According to B2GP-PLYP-D3(BJ)//ωB97X-D3(BJ), the gas-phase dissociative ionization e⁻ + Cu(NMe2) → Cu + NMe2⁺ + 2 e⁻ (remark: not checked against measurements; a ground state's spin is unsure; the ion is taken intact, though it has a lower isomer) has an Eth (thermochemical, 0 K) of 10.74 eV.

According to PBE0-D3(BJ)//ωB97X-D3(BJ), electron-attachment-induced CO loss from gas-phase MoBr2(CO)2 giving MoBr2(CO)⁻ (remark: not checked against measurements) has an Eth (thermochemical, 0 K) of -0.60 eV.

At the CCSD(T)//ωB97X-D3(BJ) level, the gas-phase dissociative electron attachment e⁻ + SiMe3(OMe) → SiMe3⁻ + OCH3 (remark: not checked against measurements) shows an Eth (thermochemical, 0 K) of 4.19 eV.

At the B2GP-PLYP-D3(BJ)//ωB97X-D3(BJ) level, the gas-phase dissociative ionization e⁻ + C3F8 → i-C3F7⁺ + F + 2 e⁻ (parent molecule: octafluoropropane) (remark: this method's mean absolute error is over its lab check's limit) shows an Eth (thermochemical, 0 K) of 14.93 eV.

According to ωB97M-V//ωB97X-D3(BJ), the gas-phase dissociative electron attachment e⁻ + PdMe → Pd + CH3⁻ (remark: not checked against measurements) has an Eth (thermochemical, 0 K) of 1.61 eV.

According to r2SCAN-D4//ωB97X-D3(BJ), the gas-phase ion-pair formation e⁻ + TeCl4 → TeCl3⁺ + Cl⁻ + e⁻ (remark: not checked against measurements) has an Eth (thermochemical, 0 K) of 6.83 eV.

According to B2GP-PLYP-D3(BJ)//ωB97X-D3(BJ), the gas-phase dissociative ionization e⁻ + SiH2(OSiMe3) → SiH(OSiMe3) + H⁺ + 2 e⁻ (remark: not checked against measurements) has an Eth (thermochemical, 0 K) of 16.01 eV.

At the B2GP-PLYP-D3(BJ)//ωB97X-D3(BJ) level, the polar dissociation of an isolated MoO(NH2) molecule to MoO⁺ and NH2⁻ by electron impact (remark: not checked against measurements; a ground state's spin is unsure) shows an Eth (thermochemical, 0 K) of 10.81 eV.

At the r2SCAN-D4//ωB97X-D3(BJ) level, the gas-phase dissociative ionization e⁻ + CH3C≡CH → CH2C≡CH + H⁺ + 2 e⁻ (parent molecule: propyne) shows an Eth (thermochemical, 0 K) of 17.15 eV.

At the PBE0-D3(BJ)//ωB97X-D3(BJ) level, the gas-phase dissociative ionization e⁻ + InH2F → InHF + H⁺ + 2 e⁻ (remark: not checked against measurements) shows an Eth (thermochemical, 0 K) of 16.43 eV.

According to r2SCAN-D4//ωB97X-D3(BJ), the gas-phase dissociative electron attachment e⁻ + SnH(OMe)2 → Sn(OMe)2 + H⁻ (remark: not checked against measurements) has an Eth (thermochemical, 0 K) of 0.34 eV.

At the ωB97M-V//ωB97X-D3(BJ) level, the F-loss channel forming RuO3F⁻ in DEA to gaseous RuO3F2 (remark: not checked against measurements; unsure, as CCSD(T) disagrees; spin-contaminated) shows an Eth (thermochemical, 0 K) of -2.07 eV.

At the r2SCAN-D4//ωB97X-D3(BJ) level, the gas-phase dissociative ionization e⁻ + SiF2(OEt) → SiF2⁺ + OEt + 2 e⁻ (remark: not checked against measurements; a structure keeps a stray imaginary mode) shows an Eth (thermochemical, 0 K) of 13.41 eV.

According to PBE0-D3(BJ)//ωB97X-D3(BJ), dissociative electron capture by gaseous SnH3Br to give SnH3 + Br⁻ (remark: not checked against measurements) has an Eth (thermochemical, 0 K) of 0.13 eV.

According to ωB97M-V//ωB97X-D3(BJ), the gas-phase dissociative ionization e⁻ + ZrCl3(OPh) → ZrCl2(OPh)⁺ + Cl + 2 e⁻ (remark: not checked against measurements) has an Eth (thermochemical, 0 K) of 12.14 eV.

According to ωB97M-V//ωB97X-D3(BJ), the gas-phase ion-pair formation e⁻ + S(OH)(OEt) → S(OH)⁻ + OEt⁺ (rearranged) + e⁻ (remark: not checked against measurements) has an Eth (thermochemical, 0 K) of 7.42 eV.